Calculated properties

SiHCl3 on Si-terminated tetragonal WSi2(112) in the presence of preadsorbed oxygen (12.9 × 10¹⁴ atoms/cm²), 1.24 nm² surface supercell by optB88-vdW//rev-vdW-DF2 (remark: the same calculation in rev-vdW-DF2 missed its lab check on clean surfaces; the surface itself rearranges; may include a further rebuilding of the surface) => adsorption energy (negative if bound) -0.66 eV, change in adsorption energy from the clean surface (positive if weaker) -0.16 eV
Cl adsorbed on the Al/Ni-terminated NiAl(110) surface with 22.4 preadsorbed Ni atoms per nm², 0.94 nm² surface supercell by RPBE//rev-vdW-DF2 (remark: the same calculation in rev-vdW-DF2 missed its lab check on clean surfaces; the surface itself rearranges; the layer rearranges into a lower form than its reference) => adsorption energy (negative if bound) -3.84 eV, change in adsorption energy from the clean surface (positive if weaker) -1.07 eV
WF6 adsorbed on AlN(0001) with OH on 3/4 of the top Al atoms and H2O on the remaining 1/4, coverage 1.00 × 10¹⁴ cm⁻², molecular state by HSE06-D3//r²SCAN+rVV10 (remark: not checked against measurements; the slab has an unscreened polarization field; the surface is metastable, as it has a lower form; a bond of the surface opens) => adsorption energy (negative if bound) -1.78 eV
MgCp2 adsorbed on hydroxylated β-Ga2O3(010), with 5.8 terminal OH and 5.8 bridging OH per nm², coverage 0.73 × 10¹⁴ cm⁻², molecular state by RPBE-D3//r²SCAN+rVV10 (remark: not checked against measurements; partly dissociated, with a bond stretched by over 18%) => adsorption energy (negative if bound) -1.76 eV
OH adsorbed on hydroxylated monoclinic ZrO2(001), with 7.5 bridging OH per nm², coverage 0.93 per nm², intact by rev-vdW-DF2//r²SCAN+rVV10 (remark: not checked against measurements) => adsorption energy (negative if bound) -1.55 eV
Co(EtCp)2 adsorbed on Si-terminated CoSi2(111) precovered with 4.0 CH3 per nm², 1.49 nm² surface supercell by rev-vdW-DF2 (remark: this method missed its lab check on clean surfaces; includes a transfer of charge that depends on the cell, and is probably overstated) => adsorption energy (negative if bound) -1.26 eV, change in adsorption energy from the clean surface (positive if weaker) 0.59 eV
SiHMe3 adsorbed on Ge(100)-(2×1), with one OH and one H on each dimer, and every OH on the same side of the row, coverage 0.78 × 10¹⁴ cm⁻², molecular state by rev-vdW-DF2//r²SCAN+rVV10 (remark: not checked against measurements; at best metastable, as a reacted form is lower in r2SCAN+rVV10) => adsorption energy (negative if bound) -0.36 eV
SiMe4 adsorbed on bare In0.5Ga0.5As(110), coverage 0.69 × 10¹⁴ cm⁻², molecular state by HSE06-D3//r²SCAN+rVV10 (remark: the same calculation in r2SCAN+rVV10 missed its lab check; the alloy is an ordered stand-in) => adsorption energy (negative if bound) -0.66 eV
HCOOH on unpassivated GaN(10-10), coverage 1.01 × 10¹⁴ cm⁻², molecular state by r²SCAN+rVV10 (remark: not checked against measurements; at best metastable, as a reacted form is lower in r2SCAN+rVV10) => adsorption energy (negative if bound) -1.79 eV
CH3F adsorbed on Ir(100) by optB88-vdW//rev-vdW-DF2 (remark: the same calculation in rev-vdW-DF2 missed its lab check) => adsorption energy (negative if bound) -0.29 eV, formation energy (against CH4(g), HF(g) and H2(g)) 0.79 eV
adsorbed Cl on OH-precovered (5.1 nm⁻²) Si-terminated IrSi(011) (cell axes ordered b < a < c), 1.57 nm² surface supercell by RPBE//rev-vdW-DF2 (remark: the same calculation in rev-vdW-DF2 missed its lab check on clean surfaces) => adsorption energy (negative if bound) -2.15 eV, change in adsorption energy from the clean surface (positive if weaker) 1.15 eV
AlH3(N(CH3)3) adsorbed on Rh(111) precovered with 2.5 Me-amd per nm², 1.57 nm² cell, Me-amd: N,N'-dimethylacetamidinate by r²SCAN+rVV10//rev-vdW-DF2 (remark: the same calculation in rev-vdW-DF2 missed its lab check on clean surfaces; it may split as it lands; the slab's lower magnetic state isn't used) => adsorption energy (negative if bound) -3.80 eV
cyclo[C(CH2CH3)(SiI3)CHCHCHCH] adsorbed on Ni/Si-terminated NiSi(010) (axes b < a < c) by optB88-vdW//rev-vdW-DF2 (remark: the same calculation in rev-vdW-DF2 missed its lab check) => adsorption energy (negative if bound) -2.17 eV, formation energy (against CH4(g), SiH4(g), HI(g) and H2(g)) 2.73 eV
Al(CH3)2Cl on Al/Rh-terminated RhAl(110) with 3.0 preadsorbed CH2CHCH2 per nm², 1.01 nm² surface supercell by RPBE//rev-vdW-DF2 (remark: the same calculation in rev-vdW-DF2 missed its lab check on clean surfaces) => adsorption energy (negative if bound) 0.05 eV, change in adsorption energy from the clean surface (positive if weaker) 0.61 eV
adsorbed H2 on Si-terminated NiSi2(111) carrying 7.8 pre-adsorbed Cl per nm², 1.15 nm² surface supercell by r²SCAN+rVV10//rev-vdW-DF2 (remark: the same calculation in rev-vdW-DF2 missed its lab check on clean surfaces) => adsorption energy (negative if bound) -0.04 eV, change in adsorption energy from the clean surface (positive if weaker) 0.00 eV
AlCl3 adsorbed on Al-terminated Al3Ta(110) precovered with 3.6 N(CH3)2 per nm², 1.4 nm² cell by r²SCAN+rVV10//rev-vdW-DF2 (remark: the same calculation in rev-vdW-DF2 missed its lab check on clean surfaces) => adsorption energy (negative if bound) -1.97 eV, change in adsorption energy from the clean surface (positive if weaker) 0.46 eV
Si2H6 adsorbed on Si-terminated TaSi2(10-12) precovered with 3.9 N(CH3)2 per nm², 1.53 nm² cell by RPBE//rev-vdW-DF2 (remark: the same calculation in rev-vdW-DF2 missed its lab check on clean surfaces; an adsorbed state may be short-lived) => adsorption energy (negative if bound) 0.22 eV
methanol vapor adsorbed on unpassivated Ru(10-10), coverage 1.09 × 10¹⁴ cm⁻², molecular state by vdW-DF2 (remark: the same calculation in r2SCAN+rVV10 missed its lab check) => adsorption energy (negative if bound) -0.70 eV
Sn(NMe2)4 adsorbed on amorphous HfO2 with 6.7 F per nm², coverage 0.84 × 10¹⁴ cm⁻², molecular state by ωB97M-V//r²SCAN+rVV10 (remark: not checked against measurements; one small patch, and a learned potential made the glass; the surface is metastable, as it has a lower form) => adsorption energy (negative if bound) -3.03 eV
HI adsorbate on the silicon-terminated (10-12) face of NbSi2 already covered by 9.8 additional silicon atoms per square nanometer, 1.53 nm² surface supercell by rev-vdW-DF2 (remark: this method missed its lab check on clean surfaces; an adsorbed state may be short-lived) => adsorption energy (negative if bound) -0.33 eV
Ti(NMe2)4 adsorbed on bare Cu2O(111), coverage 0.81 × 10¹⁴ cm⁻², molecular state by RPBE-D3//r²SCAN+rVV10 (remark: not checked against measurements; partly dissociated, with a bond stretched by over 18%) => adsorption energy (negative if bound) -3.55 eV
HNMe2 adsorbed on α-quartz SiO2(10-10) with 7.6 vicinal silanols per nm², coverage 0.76 × 10¹⁴ cm⁻², molecular state by HSE06-D3//r²SCAN+rVV10 (remark: the same calculation in r2SCAN+rVV10 missed its lab check; at best metastable, as a reacted form is lower in r2SCAN+rVV10) => adsorption energy (negative if bound) -0.85 eV
atomic F adsorbed on Ru/Si-terminated CsCl-type RuSi(110) precovered with 14.4 F per nm², 0.97 nm² cell by rev-vdW-DF2 (remark: this method missed its lab check on clean surfaces; the surface itself rearranges; the layer rearranges into a lower form than its reference; an adsorbed state may be short-lived; the layer has a lower arrangement that the search missed; the search may have missed a lower arrangement of the layer; may include a further rebuilding of the surface; the layer is metastable) => adsorption energy (negative if bound) -4.23 eV
SiH3N(CH3)2 adsorbed on Si-terminated PtSi(011) (axes b < a < c) precovered with 3.8 N(CH3)2 per nm², 1.58 nm² surface supercell by optB88-vdW//rev-vdW-DF2 (remark: the same calculation in rev-vdW-DF2 missed its lab check on clean surfaces) => adsorption energy (negative if bound) -0.50 eV, change in adsorption energy from the clean surface (positive if weaker) 0.93 eV
NH2 adsorbed on GaAs(100)-(2×2), ending in As-S pairs, coverage 0.78 per nm², intact by r²SCAN+rVV10 (remark: not checked against measurements; a bond of the surface opens) => adsorption energy (negative if bound) -1.81 eV
CH3CH(CH3)NC(CH3)NC(CH3)CH3 on Al/Cu-terminated θ-CuAl2(101) by RPBE//rev-vdW-DF2 (remark: the same calculation in rev-vdW-DF2 missed its lab check) => adsorption energy (negative if bound) -0.40 eV, formation energy (against CH4(g), NH3(g) and H2(g)) 8.91 eV
Ti(CH3)2Cp2 adsorbed on Si/Ti-terminated C54-TiSi2(131) (axes a < b < c) by optB88-vdW//rev-vdW-DF2 (remark: the same calculation in rev-vdW-DF2 missed its lab check) => adsorption energy (negative if bound) -1.94 eV, formation energy (against Ti(s), CH4(g) and H2(g)) 9.33 eV
CH3C(CH2)OH on η2-CuAl(001) with mixed Al/Cu termination (cell axes ordered b < c < a) by r²SCAN+rVV10//rev-vdW-DF2 (remark: the same calculation in rev-vdW-DF2 missed its lab check) => adsorption energy (negative if bound) -1.79 eV, formation energy (against CH4(g), H2O(g) and H2(g)) 1.94 eV
W(NtBu)2(NMe2)2 adsorbed on bare wurtzite ZnO(10-10), coverage 0.54 × 10¹⁴ cm⁻², molecular state by rev-vdW-DF2//r²SCAN+rVV10 (remark: not checked against measurements) => adsorption energy (negative if bound) -2.79 eV
EtOH adsorbed on Si(111), with one F on each top Si atom, coverage 0.87 × 10¹⁴ cm⁻², molecular state by HSE06-D3//r²SCAN+rVV10 (remark: not checked against measurements; an idealized termination) => adsorption energy (negative if bound) -0.31 eV
adsorbed H2 on Al-terminated Al3Ti(110) carrying 8.6 pre-adsorbed I per nm², 1.4 nm² surface supercell by optB88-vdW//rev-vdW-DF2 (remark: the same calculation in rev-vdW-DF2 missed its lab check on clean surfaces; the surface itself rearranges; the layer rearranges into a lower form than its reference; the layer has a lower arrangement that the search missed; the search may have missed a lower arrangement of the layer; may include a further rebuilding of the surface) => adsorption energy (negative if bound) -0.09 eV, change in adsorption energy from the clean surface (positive if weaker) -0.02 eV
RuCl4 adsorbed on Al-terminated RuAl(100) precovered with 2.8 CH3CH(CH2)CH3 per nm², 1.07 nm² cell by optB88-vdW//rev-vdW-DF2 (remark: the same calculation in rev-vdW-DF2 missed its lab check on clean surfaces; the layer rearranges into a higher form than its reference, and a lower one may exist) => adsorption energy (negative if bound) -5.92 eV, change in adsorption energy from the clean surface (positive if weaker) 1.02 eV